First-principles data

Crystal & Case & Functional & Remark & Result \\
\hline
Co_5/β-Si3N4(10-10) with surface NH2 and NH densities of 4.5 and 4.5 nm⁻², respectively & lowest-energy structure found, unreacted with the surface & rev-vdW-DF2 & the same calculation in r2SCAN+rVV10 missed its lab check; may include a change of the surface itself; an atom lies within the surface; rests on an intact structure that is metastable against reacting with the surface & single-atom removal energy, referenced to an isolated adatom on the surface 2.59 eV \\
5-atom cobalt nucleus on α-cristobalite SiO2(101) bearing 4.9 single (non-geminal) silanols per nm² & lowest-energy structure found, unreacted with the surface & rev-vdW-DF2 & the same calculation in r2SCAN+rVV10 missed its lab check; may include a change of the surface itself; rests on an intact structure that is metastable against reacting with the surface & single-atom removal energy, referenced to an isolated adatom on the surface 2.63 eV \\
a 4-atom Ni cluster on θ-TaN(0001), with a full layer of NH in the places of the next N & lowest form found, unreacted with the surface & RPBE & the same calculation in r2SCAN+rVV10 missed its lab check; rests on an intact structure that is metastable against reacting with the surface; an idealized termination & single-atom removal energy, referenced to an isolated adatom on the surface 0.05 eV \\
6-atom Re cluster on a free-standing MoS2 monolayer with 1/16 of the top-layer S atoms removed & lowest-energy structure found, unreacted with the surface & GGA-PBEsol & the same calculation in r2SCAN+rVV10 missed its lab check; each separated part has a vacancy of its own; rests on an intact structure that is metastable against reacting with the surface & single-atom removal energy, referenced to an isolated adatom on the surface 2.04 eV; E_4 + E_2 − EN (adsorbed clusters, N the total number of atoms) 2.17 eV; E_3 + E_3 − EN (adsorbed clusters, N the total number of atoms) 4.10 eV \\